CuAl [C2/m], Al vacancy, the 4i Al site whose nearest neighbor is Cu at 2.43 Å, cell with β = 125°
functional: RPBE + defect scattering theory
remark: not checked against measurements
residual resistivity in the dilute limit (averaged over directions): 8.80 μΩ cm per at.%